Task: estimate the AM05 result for orthorhombic RhCu5 in Amm2.
Answer: DOS near E_F (about ±0.2 eV) 0.614 states/eV per atom